Computed values

r²SCAN+rVV10 predicts that t-phase HfO2 (P42/nmc) with 6.25% Ca (cation-site basis) and 3.12% compensating O vacancies (O-site basis) (on a (001) polar-phase template at -2% epitaxial strain, in its own energetically favored orientation, one Hf30Ca2O62 quasirandom configuration) (remark: this method missed its lab check; the tetragonal cell is distorted, and is tetragonal only on average) has a mean static dielectric constant at fixed strain of 23.4, a clamped static out-of-plane κ for a fourfold axis lying in the film plane of 24.8, a minimum principal value of the static relative permittivity tensor at fixed strain of 21.0, a second-largest principal static permittivity at constant strain of 24.2 and a largest eigenvalue of the static dielectric tensor at fixed strain of 25.0.
PBEsol + Landauer transport gives the bcc Mo(110) / about 10 Å of melt-quenched TaN / fcc Cu(111) junction (the lowest in energy of 3 small samples, listed from the bottom up, matched at 11:14 surface cells, strained by up to 1.7%, each crystal's close-packed rows turned from the last one's by 4°) (remark: the same calculation in r2SCAN missed its lab check on sharp joins of pure metals; a learned potential made the glass) an area-normalized resistance of 4.00 fΩ m², an average probability that an electron coming from the lower Mo is reflected of 82.8 %, a mean electron reflectance for downward incidence from the upper Cu of 81.6 % and a conductance per area from the Landauer formula of 0.2055 ×10¹⁵ S/m².
RPA@PBEsol//r²SCAN+rVV10 gives H2O on α-quartz SiO2(0001) with 9.7 F per nm² (intact molecule, surface coverage 0.70 nm^-2) (remark: not checked against measurements) an adsorption energy, defined as E(adsorbate/surface) − E(surface) − E(free adsorbate) of -0.23 eV.
RPBE//rev-vdW-DF2 predicts that the elementary step Mo(PF)* + * → Mo* + PF* on Mo(110) (remark: this method puts whole depositions too far uphill) has a reaction energy for separately adsorbed reactants and products of -0.03 eV.
r²SCAN+rVV10 gives (2,4-dimethylpentadienyl)(ethylcyclopentadienyl)ruthenium adsorbed on a full inhibitor layer of 3-hexyne (bound by hexyne → C6H9* + ½ H2; 2.8 per nm²), less one molecule per cell, on clean TiN(100) (1.78 nm² supercell) (remark: not checked against measurements; its electronic state is in doubt) a molecular ΔE_ads (negative for binding) of -1.00 eV.
RPBE predicts that CoSi2 (space group Fm-3m) (fluorite phase, under isotropic tensile stress) has a stress under hydrostatic tension at 0.8% mean linear strain of 3.89 GPa, a stress under hydrostatic tension at 2% mean linear strain of 8.89 GPa, a stress under hydrostatic tension at 4% mean linear strain of 14.9 GPa, a stress under hydrostatic tension at 6% mean linear strain of 18.7 GPa, a stress under hydrostatic tension at 8% mean linear strain of 21.4 GPa and a stress under hydrostatic tension at 10% mean linear strain of 23.3 GPa.
r²SCAN on HSE06 geometries gives the point defect O_P in cubic GaP (charge 0, spin 1/2, about C3v symmetry, nucleus: P with 4 Ga at 2.36 Å, 5.95 Å from the atom with the most spin, mean of 3 alike) a spin density integrated over the atom's Voronoi cell of 0.018 electrons.
HISS gives an N vacancy near the interface of a Si3N4 layer on the polar faces of GaN (1.2 Å into the amorphous Si3N4 from interface 1, the Ga face, (0001), of GaN against Si3N4, at a site bonded to 1 Ga + 2 Si, Fermi level at the VBM of GaN, against N2 molecules) (remark: one site in one model; not checked against measurements) an E_f (q = +3) of -1.08 eV, an E_f (q = +2) of 0.52 eV, an E_f (q = +1) of 1.44 eV, an E_f (q = 0) of 4.59 eV and an E_f (q = -1) of 7.94 eV.
PBEsol ΔSCF on r²SCAN+rVV10 geometries gives an N atom (bonded to 2 H and C, and to Ru of the surface) of intact adsorbed MeNH2 on clean (0001) surface of ruthenium (θ = 0.99 nm⁻²) (remark: its lab check passed, but had no case like this) a N 1s BE (vs. EF, one-point calibration to experiment) of 399.81 eV.
r²SCAN+rVV10 gives wz-AlN with a cation-site B concentration of 4.17% ((0001) epitaxial film, +2% biaxial strain, alloy modeled by one Al46B2N48 SQS) (remark: this method missed its lab check) an electronic dielectric constant in the basal plane of 4.29 and a high-frequency relative permittivity ε∞ along c of 4.43.
PBEsol gives Sn-doped antipolar orthorhombic Pbca ZrO2 with 3.12% of the cation sites occupied by Sn (zero stress, one Zr31SnO64 special quasirandom structure (SQS)) (remark: not checked against measurements) a shortest axis of the pseudocubic unit cell of 5.022 angstrom, an intermediate pseudocubic lattice constant of 5.071 angstrom and a longest edge of the pseudocubic cell of 5.247 angstrom.
scalar-relativistic PBE0 predicts that a pair of neutral Ge and In atoms in vacuum (ΔE = E_pair − ΣE_atom, lowest electronic state identified) (remark: not checked against measurements) has a potential energy of interaction with the atoms 2.4 Å apart of -1.995 eV.
ωB97M-V/C-PCM//B3LYP-D4 predicts that H2O2 + V(O)(OH)2(OV(O)(OH)2) → V(O)(OH)3 + V(O)(OH)2(OOH) (in water) (un-ionized molecules at 1 M in pure water, without explicit solvation) (remark: checked against only a few measurements) has a reaction Gibbs energy ΔrG at 25 °C of 5.4 kJ/mol.
r²SCAN+rVV10 on rescaled r²SCAN geometries predicts that H trapped at a vacancy of C in HfC (space group Fm-3m) (H next to 6 Hf) (remark: not checked against measurements) has a binding energy Eb between the vacancy and the H interstitial (zero-point vibrations omitted, positive if binding is favourable) of 1.75 eV and a vacancy trap binding energy for the hydrogen interstitial (attraction positive, r2SCAN ZPVE included) of 1.92 eV.
r²SCAN on r²SCAN+rVV10 geometries gives a slab model of the orthorhombic Pca21 Hf0.5Zr0.5O2 (001) surface (free-standing, 6 cation layers) (polar axis c, Hf and Zr in alternate planes, 1×2 cell, with 2 × (OH⁻ added on the positive face and H⁺ added on the negative face), doped with 1 Ti for Hf per 53 Å² cell, dopants in the outermost cation layer at the polarization's negative face) (remark: not checked against measurements; sensitive to the arrangement of H) a vacuum-level offset of the doped film minus that of the undoped film (positively polarized surface relative to negatively polarized surface) of -1.33 eV.
r²SCAN + a Boltzmann size-effect model gives YPd (space group Cmcm) ((101) single crystal, transport along [10-1], fully diffuse surface scattering (p = 0)) (remark: not checked against measurements; its bulk resistivity comes from a calculation that missed its lab check) a 295 K resistivity of a square nanowire, 5 nm × 5 nm cross-section of 32.6 μΩ·cm, a 295 K resistivity of a square nanowire, 10 nm × 10 nm cross-section of 22.8 μΩ·cm and a 295 K resistivity of a square nanowire, 20 nm × 20 nm cross-section of 17.6 μΩ·cm.
transition-state theory on r²SCAN+rVV10 gives the etch step *IrF3 + *F → IrF4(g) (the Ir is an adatom, and takes F from the terrace) on Ir(111) with 3.9 F per nm² on its terrace (1.02 nm² cell) (remark: not checked against measurements; a higher saddle may lie on the way; a structure isn't fully relaxed; the products lie above the transition state) a log10 of the rate coefficient for barrier crossing in s⁻¹ at 25 °C of -0.5, a log10 of the rate coefficient for barrier crossing in s⁻¹ at 250 °C of 5.1 and a log10 of the rate coefficient for barrier crossing in s⁻¹ at 600 °C of 8.0.
B3LYP-D4/C-PCM predicts that the second TS of Si-N bond scission by H2SO4 in aqueous solution (Si(OH)3-NH2 cluster model of silicon nitride) (3 further explicit waters, etchant at 1 mol/L, its parts already together, associative path; at this point: Si-N breaks and 2 H transfers) has a Si-N bond distance (bond to the leaving group) of 2.912 angstrom and a magnitude of the imaginary vibrational frequency of 80 1/cm.
HSE06 (partly with r²SCAN force constants) + T-matrix and Boltzmann transport gives the point defect In_C in C (space group Fd-3m) (defect charge -1, carrier-phonon scattering not included) (remark: the same calculation in r2SCAN missed its lab check on dopants that give free carriers; rough, as it's largely extrapolated to long waves; from a small supercell, whose images affect the defect strongly) a lattice thermal conductivity at 300 K for a defect concentration of 1 × 10²¹ cm⁻³ of 124 W m-1 K-1.
r2SCAN gives an H atom (neighbours Ga at 1.59 Å (which has 3 O), Ga at 2.02 Å (4 O); nearest O at 2.73 and 2.74 Å) at an O vacancy holding two H (charge +1; as one H on metal and a hydroxyl; the missing O was bonded to 3 Ga; nearest metals Ga at 1.9 Å, Ga at 1.9 Å, Ga at 2.5 Å, Ga at 3.3 Å and Ga at 3.5 Å) in glassy Ga2O3 (remark: a learned potential made the glass; this form is never the stable one in HSE06) an atomic s spin population ρs in the PAW sphere of 0.001 electrons.
DD-PBE0 gives O-vacancy defect in a-In-Ga-Zn-O of metal composition In:Ga:Zn = 10:1:1 (atomic) (177-atom cell, configuration 1) (remark: a learned potential made the glass; not checked against measurements) a trap depth below EC of the (+2/0) level, with the energetically preferred site taken for each charge of -0.23 eV.
r2SCAN predicts that F on C's site in 3C-SiC (space group F-43m) (in its lowest form at each charge) (remark: not checked against measurements) has a transition level ε(2+/+) measured from the VBM of 0.84 eV, a pressure coefficient of the energy separation from the VBM up to the (+2/+1) level of -4 meV/GPa and a d[EC − ε(+2/+1)]/dP of 2 meV/GPa.
TASK gives a Si dangling bond (backed by two Si and one O) near the interface of Hf0.5Zr0.5O2/SiO2 on Si(001) (0.5 Å into the Si from interface 4, the lower (001) face of Si against SiO2) (remark: one site in one model; the same calculation in HSE06 failed its lab check) a defect effective U parameter centered on charge state 0 of 0.99 eV.
RPBE + harmonic transition-state theory on rescaled r²SCAN geometries and vibrations predicts that diffusion of interstitial Br in TiSi2 (space group Fddd) (in its equilibrium configuration Br kicks out a host Si and occupies its site, along the fastest diffusion direction [001] (a shortest, c longest), Br2 pressure of 1 bar, assuming a dilute solution and no compound formation) (remark: not checked against measurements; the small cell strains the saddle, raising its energy) has a base-10 logarithm of the permeability in atoms per meter per second at 100 °C of -69.5, a base-10 logarithm of the permeability in atoms per meter per second at 400 °C of -30.8 and a base-10 logarithm of the permeability in atoms per meter per second at 800 °C of -12.8.
HSE06 gives SrBi3 (space group Pm-3m) (r2SCAN-relaxed structure) (remark: without dispersion, so weakly bound layers or chains may lie too far apart) a ρ₀λ product (constant mean free path approximation) of 13.1 ×10⁻¹⁶ Ω m².
rev-vdW-DF2 predicts that AlH2I adsorbed on Cu(111) (remark: this method missed its lab check) has an energy of adsorption (negative = exothermic) of -1.97 eV and a ΔEf (vs. Al(s), HI(g), H2(g)) of -2.02 eV.
optB88-vdW//r²SCAN+rVV10 gives bis(ethylcyclopentadienyl)ruthenium adsorbed on a full inhibitor layer of butylphosphonic acid (bound by BuPO3H2 + H* → PC4H10O3* + H2; 5.1 per nm²), less one molecule per cell, on H/Si(100)-(2×1) at one H per dimer atom (1.18 nm² supercell) (remark: not checked against measurements) a molecular ΔE_ads (negative for binding) of -1.02 eV.
B2GP-PLYP-D3(BJ)//ωB97X-D3(BJ) gives the electron-induced heterolytic cleavage GeClBr2 → GeClBr⁺ + Br⁻ in the gas phase (remark: not checked against measurements) a thermodynamic threshold energy at 0 K of 8.03 eV.
ωB97M-V//ωB97X-D3(BJ) predicts that the electron-induced heterolytic cleavage HNO3 → HONO⁺ + O⁻ in the gas phase (parent molecule: nitric acid) (remark: not checked against measurements) has a thermodynamic threshold energy at 0 K of 12.49 eV.
ωB97M-V//ωB97X-D3(BJ) predicts that the electron-attachment-induced dissociation of S2F10 gas into the SF5⁻ anion and neutral SF5 (parent molecule: disulfur decafluoride) (remark: not checked against measurements) has a thermodynamic threshold energy at 0 K of -2.48 eV.
r²SCAN+rVV10 gives Nb_2 cluster on monolayer MoS2 (lowest-energy 3D or upright configuration) (remark: the heaped form may be barely stable, or a saddle) a minimum Nb–Nb distance within the cluster of 2.04 angstrom, a shortest distance to a surface S atom of 2.59 angstrom, a sum of the Bader charges of the cluster atoms of 0.67 e, a net Hirshfeld spin moment of the cluster of 2.2 μB and a cluster/support interaction energy with the isolated cluster kept at its adsorbed geometry (positive for attraction) of 1.59 eV.
CCSD(T)//PBE0-D3(BJ) gives the gas-phase reaction CH3CH(CH3)NHCCH → CH3CHNHCCH + CH3 (remark: not checked against measurements) a reaction enthalpy ΔrH at T = 298 K of 351.9 kJ/mol.